Task: estimate the HISS result for a dangling bond on an O atom bonded to one Si, near the interface between SiO2 and Si(001), model 4 (7.4 Å deep in amorphous SiO2 measured from interface 1, Fermi level at the VBM of Si, H2 molecules as reservoir) (remark: one site in one model; not checked against measurements).
Answer: ΔEf (q = 0) from the H-terminated site 3.29 eV and ΔEf (q = -1) from the H-terminated site 3.60 eV

Q: What does HISS give for a Si dangling bond (backed by three C) near the interface of SiO2 on 4H-SiC(11-20) (0.8 Å into the 4H-SiC from interface 2, Fermi level at the VBM of 4H-SiC, against H2 molecules) (remark: one site in one model; not checked against measurements)?
A: The ΔEf (q = +1) from the H-terminated site is -0.49 eV, the ΔEf (q = 0) from the H-terminated site is 1.49 eV and the ΔEf (q = -1) from the H-terminated site is 4.92 eV.

Q: What does r²SCAN give for a three-coordinated Si dangling-bond site (neighbours: two Si, one O) near the interface of La-doped HfO2/SiO2 on a Si(001) substrate (0.4 Å into the Si from interface 4, the lower (001) face of Si against SiO2, Fermi level at the VBM of Si, against H2 molecules) (remark: one site in one model; not checked against measurements)?
A: The ΔEf (q = +1) from the H-terminated site is 1.34 eV, the ΔEf (q = 0) from the H-terminated site is 1.33 eV and the ΔEf (q = -1) from the H-terminated site is 2.22 eV.